{"formula": "CdSnS2", "sg": "P63mc", "case": "(11-20) surface, 4.0 Å film", "xc": "r2SCAN", "ionization potential [eV]": 5.5}
{"formula": "YTaO₄ (yttrium orthotantalate)", "sg": "I4₁md", "case": "(110) face, film thickness 12.2 Å", "xc": "HSE06", "ionization potential [eV]": 8.1}
{"formula": "PdSnSe₄", "sg": "C2/m", "case": "nanosheet, thickness 1 layer", "xc": "HSE06+D3", "ionization potential [eV]": 6.2}
{"formula": "V2CdBr6", "case": "neutral V-on-Br antisite (next to 3 V) in a sheet, 27-atom cell", "xc": "PBEsol", "remark": "not the ground state; doubtful", "ionization potential [eV]": 4.5}
{"formula": "ZrTi₂GeO₈(100) surface", "sg": "Cmm2", "case": "film thickness 9.7 Å", "xc": "r2SCAN", "ionization potential [eV]": 7.7}
{"formula": "CuBiO₃(001) surface", "sg": "P2₁/c", "case": "film thickness 16.7 Å", "xc": "r2SCAN", "ionization potential [eV]": 5.6}
{"formula": "FrTl₂Cl₃(100) surface", "sg": "I4/mmm", "case": "film thickness 7.0 Å", "xc": "HSE06", "ionization potential [eV]": 5.9}
{"formula": "Cu₂SnCl₆", "sg": "R3̄", "case": "nanosheet, thickness 1 layer", "xc": "MGGAC", "remark": "doubtful: the run may have ended in a false, metastable or unconverged electronic or spin state", "ionization potential [eV]": 6.0}
{"formula": "NaRaIrH₆(110) surface", "sg": "F4̄3m", "case": "film thickness 11.2 Å", "xc": "HLE17", "ionization potential [eV]": 5.6}
{"formula": "CsNaMgO₂(001) surface", "sg": "C2/c", "case": "film thickness 9.7 Å", "xc": "SCAN+rVV10", "ionization potential [eV]": 3.3}
{"formula": "ordered InSe₀.₇₅S₀.₂₅", "case": "nanosheet", "xc": "r²SCAN+D3(BJ)", "remark": "doubtful", "ionization potential [eV]": 6.4}
{"formula": "ordered In₀.₂₅Al₀.₇₅As₀.₇₅Sb₀.₂₅(112̄0) surface", "sg": "P3m1", "case": "film thickness 4.2 Å", "xc": "LDA", "ionization potential [eV]": 5.5}
{"formula": "Cs₂TeCl₄Br₂(101) surface", "sg": "I4/mmm", "case": "film thickness 12.2 Å", "xc": "WC", "ionization potential [eV]": 6.0}
{"formula": "ordered AlP₀.₂As₀.₂Sb₀.₆(010) surface", "sg": "Imm2", "case": "film thickness 8.4 Å", "xc": "HSE12", "ionization potential [eV]": 5.4}
{"formula": "ordered Zr₀.₅Ti₀.₅GeO₄(100) surface", "sg": "Cmm2", "case": "film thickness 9.6 Å", "xc": "HISS", "ionization potential [eV]": 9.1}
{"formula": "ordered WS₁.₅Te₀.₅", "sg": "C2/m", "case": "nanosheet, 2 layers thick", "xc": "LDA", "ionization potential [eV]": 4.5}
{"formula": "Pb₂SnSSe₂(100) surface", "sg": "Imm2", "case": "film thickness 6.3 Å", "xc": "HSE06", "ionization potential [eV]": 4.7}
{"formula": "Rb2Te5", "sg": "C2/m", "case": "(001) surface, 10.2 Å film", "xc": "r²SCAN+rVV10", "ionization potential [eV]": 3.4}
{"formula": "ordered In₀.₅Al₀.₅As₀.₂₅Sb₀.₇₅(112̄0) surface", "sg": "P3m1", "case": "film thickness 6.6 Å", "xc": "HSE06", "ionization potential [eV]": 5.4}
{"formula": "Ca2NBr", "sg": "R-3m", "case": "(11-20) surface, 3.7 Å film", "xc": "LDA", "ionization potential [eV]": 3.3}
{"formula": "BaCoTe₂O₈(100) surface", "sg": "C2/m", "case": "film thickness 8.5 Å", "xc": "r²SCAN+rVV10", "ionization potential [eV]": 6.1}
{"formula": "Al2Si2O7", "sg": "C2/m", "case": "(010) surface, 12.2 Å film", "xc": "vdW-DF3-opt2", "ionization potential [eV]": 7.6}
{"formula": "BaZnCl₄(001) surface", "sg": "Pbcn", "case": "film thickness 3.4 Å", "xc": "vdW-DF2", "ionization potential [eV]": 7.6}
{"formula": "AlP", "sg": "P42/mnm", "case": "(001) surface, 7.8 Å film", "xc": "PBEsol+D3(BJ)", "ionization potential [eV]": 6.0}